First-principles data

ErCoZn (Imma) by MGGAC → total magnetic moment per atom 1.37 Bohr magnetons per atom
rhombohedral OsTlCl₆ (R3̄m, No. 166) by PBEsol+SOC → total magnetic moment per atom 0.00 Bohr magnetons per atom
cubic Ti₃InO (Pm3̄m, No. 221) by MGGAC → total magnetic moment per atom 0.61 Bohr magnetons per atom
Ba2TiMnSe6 (P-3m1) by SCAN (remark: not the ground state) → total magnetic moment per atom 0.30 Bohr magnetons per atom
CoIn (Pm-3m), on the lattice of RhIn by r2SCAN meta-GGA → total magnetic moment per atom 0.55 Bohr magnetons per atom
tetragonal Li₂MnSnSe₄ (I4̄, No. 82), (001) in-plane biaxial strain of -3% by RS-DDH → total magnetic moment per atom 0.00 Bohr magnetons per atom
hexagonal MnAuGa (P6₃/mmc, No. 194) by vdW-DF → total magnetic moment per atom 1.18 Bohr magnetons per atom
2H-vanadium diselenide by rVV10 → total magnetic moment per atom 0.31 Bohr magnetons per atom